First-principles data

At the r2SCAN+rVV10 level, cubic Al(111) on a cubic SmRh(111) substrate shows a work of separation of 3.45 J/m², a shortest distance across of 2.42 Å and a contact potential of 0.326 eV.
According to r2SCAN+rVV10, cubic Nb(110) on a cubic CaF2(111) substrate (remark: this method failed a lab check: work of separation) has a work of separation of 0.540 J/m².
At the r2SCAN+rVV10 level, cubic SrCl2(111) on a trigonal HfS2(0001) substrate shows a work of separation of 0.173 J/m², a shortest distance across of 3.28 Å and an interface dipole of -0.0765 eV.
At the r2SCAN+rVV10 level, monoclinic AlGa3N4(010) [wurtzite (11-20)] on a tetragonal BaTiO3(110) substrate shows a work of separation of 1.55 J/m², a shortest distance across of 1.81 Å and an interface dipole of 1.60 eV.